Simulation summary

* Dy2VAsO8 (space group I-4m2, tetragonal), superlattice with 1/1 periodicity: DFT-r2SCAN formation energy -2.89 eV atom⁻¹
* ordered Mg2Zn1.5Cd1.5Co (space group R-3m, rhombohedral), superlattice with 1/1 periodicity: MACE-MPA-0 (machine-learned potential) G_Hill 33.94 GPa, aggregate Young's modulus Y (VRH) 87.83 GPa, stiffness matrix element C11 117.0 GPa, stiffness matrix element C12 54.08 GPa, stiffness matrix element C13 43.51 GPa, stiffness matrix element C33 123.2 GPa
* BaHOBr (space group P6_3mc, hexagonal): DFT-r2SCAN electron effective mass m* 0.38 m_0
* Hf4Ir3Rh3 (space group Cmmm, orthorhombic), superlattice with 1/1 periodicity: PET-OMAD-S (machine-learned potential) formation energy -0.73 eV atom⁻¹
* Sc2Ti2GaGe (space group P4/nmm, tetragonal), superlattice with 2/2 periodicity: optPBE-vdW DOS near EF (about ±0.4 eV) 1.016 states/eV per atom
* PdPtSi (space group P4/nmm, tetragonal), superlattice with 1/1 periodicity: rMGGAC computed E_gap 0.00 eV
* Ti2Ru3Bi2 (space group R3m, rhombohedral): DFT-PBEsol (remark: doubtful: the gap is so narrow that the bands may be inverted) directional harmonic mean hole mass ⟨1/mh*⟩⁻¹ 0.593 m_0
* CoNi3Se2S2 (space group P-42m, tetragonal), superlattice with 2/2 periodicity: DFT-PBEsol mean atomic volume 16.7 Å³ per atom
* LaGaSe2 (space group Pmn21): Hartree-Fock optical transition energy (median) 9.918 eV
* MnCdSe2 (space group P-6m2, hexagonal), superlattice with 2/2 periodicity: MACE-MPA-0 (machine-learned potential) (remark: not the ground state) formation energy -0.43 eV atom⁻¹
* SmInTe2 (space group R-3m, rhombohedral): DFT-PBEsol formation energy -0.89 eV atom⁻¹
* ordered Hf0.5Ti0.5Ag (space group P4mm, tetragonal), superlattice with 1/1 periodicity: DFT-PBEsol formation energy -0.08 eV atom⁻¹